Simulation summary

Ta-doped rutile GeO₂ (P42/mnm) with 2.08% of the Ge sites substituted (7.5×10²⁰ cm⁻³), regularly spaced neutral dopants, constrained to the pristine r2SCAN cell, no SO coupling by r2SCAN meta-GGA (remark: not checked against measurements; dopant states pin the Fermi level, so the carrier count is an estimate) => Ta character of the CBM 0.6 %, CBM exchange splitting ΔE_ex (minority − majority) 0.009 eV